r2SCAN+rVV10 run on Au4GaBi5 [C2/m, monoclinic] finished: ρλ product along the least favorable axis = 21.8 ×10⁻¹⁶ Ω m²